Calculated properties

| formula | space group | method | result |
|---|---|---|---|
| FrHg₂F₇ | Cmmm, #65 | HSE | magnitude of the largest Hg magnetic moment within atomic spheres 0.32 μB; magnitude of the largest F magnetic moment within atomic spheres 0.25 μB |
| Sc₃MgCu₂ | P4/mmm, #123 | r²SCAN | PDOS(E_F) of scandium 3d orbitals per eV per atom of Sc 0.85; PDOS(E_F) of copper 3d orbitals per eV per atom of Cu 0.11 |